DFT (PBEsol) predicts that the band of the Si-O stretch of OH bonded to Si (the lower in wavenumber of 2 such; one mode per cell) at the reacting site after the step O-Ru(EtCp)* + N2H4 → O-Ru(NHNH2)* + EtCpH (earlier: Ru(EtCp)(dmpd) binds at O-H and loses dmpd as Hdmpd; dmpd = 2,4-dimethylpentadienyl) on hydroxylated α-cristobalite SiO2(101) (single silanols, 4.9 OH/nm²) (1.6 nm² cell) (remark: such values missed their lab check in r2SCAN+rVV10; the product may have lower forms) has a harmonic wavenumber of 903 cm-1. DFT (PBEsol) predicts that the band of the Hf-N stretch of N bonded to two C and Hf (mixed with the symmetric Hf-C stretch of CH bonded to two C and Hf; the lower in wavenumber of 2 such; one mode per cell) at the reacting site after the step HfCp(NMe2)3 → Hf(C5H5)(NMe2)2* + NMe2* on clean silicon (100) surface with p(2×2) dimer buckling (1.2 nm² cell) (remark: the product may have lower forms) has a harmonic wavenumber of 295 cm-1. r2SCAN+rVV10 predicts that the band of the antisymmetric Hf-N stretch of N bonded to two C and Hf (mixed with the rock of CH3 bonded to N; symmetric N-C stretch of CH3 bonded to N; one mode per cell) at the reacting site after the step O-H* + Hf(NMe2)4 → O-Hf(NMe2)3* + HNMe2 on Ge(100)-2×1 saturated with one OH and one H per dimer (OH groups aligned on one side of the row) (1.3 nm² cell) (remark: the product may have lower forms) has a harmonic wavenumber of 544 cm-1 and a harmonic frequency with H replaced by D of 483 cm-1. rev-vdW-DF2 gives the band of the bend of OH bonded to Ga and In (mixed with the Si-O stretch of OH bonded to Si; the lower in wavenumber of 2 such; one mode per cell) at the reacting site after the step O-SiH3* + H2O → O-SiH2(OH)* + H2 (earlier: SiH3(NiPr2) binds at O-H and loses NiPr2 as HNiPr2) on amorphous InGaZnO4 with 6.9 OH per nm² (1.2 nm² cell) (remark: such values missed their lab check in r2SCAN+rVV10; one small patch, and a learned potential made the glass; the product may have lower forms) a harmonic wavenumber of 865 cm-1. PBEsol at r2SCAN's lattice gives the Sc_{Al}-N_{i} associate in wurtzite aluminum nitride (charge -3, Cs symmetry, local vibrational mode: the highest of 3, mostly of atoms other than the defect's N) an ω_harm (72-site cell, 1 k-point) of 1045 cm-1. r2SCAN meta-GGA gives the Al_{Ge}-Si_{Ge} associate in α-quartz germanium oxide in P3121 (charge -1, C1 symmetry, local vibrational mode: the 9th highest of 11, in a phonon gap) (remark: its lab check passed, but had no case like this) a harmonic wavenumber of 393 cm-1 and a harmonic vibrational frequency with silicon-30 substituted for the defect's silicon-28 atom of 391 cm-1. r2SCAN meta-GGA gives the N_{O}-V_{O} associate in rhombohedral lanthanum aluminum oxide in R-3c (charge +3, C1 symmetry, local vibrational mode: the only one found about its light atoms, mainly a stretch of Al-N) (remark: its lab check passed, but had no case like this; may lie within the host's longitudinal optical band) a harmonic wavenumber of 800 cm-1 and a localised-mode wavenumber in the harmonic approximation for ¹⁵N rather than ¹⁴N on the defect's N site of 795 cm-1. r2SCAN+rVV10 predicts that the band of the bend of CH bonded to two C and Ru (the 6th highest in wavenumber of 7 such; 3 modes per cell) at the reacting site after the step C5H5* → C5H4* + H* (earlier: Cp is adsorbed alone) on bare Ru(0001) surface (1.0 nm² cell) (remark: such values missed their lab check in r2SCAN+rVV10; the product may have lower forms) has an intensity-weighted average harmonic wavenumber of 757 cm-1 and a harmonic frequency with H replaced by D of 625 cm-1.